Compound  Symmetry  Functional  Result
NaLi3Zr2S6  C2/m  DFT (r2SCAN)  electron m* (∥ b) 0.37 m_e; electron effective mass along the c axis 0.79 m_e; electron effective mass perpendicular to the bc plane 8.3 m_e
monoclinic Cl₆RuTl  C2/c  r2SCAN+rVV10  electron effective mass along the c axis 1.6 m_e; electron m* (∥ b) 2.5 m_e; electron effective mass perpendicular to the bc plane 30 m_e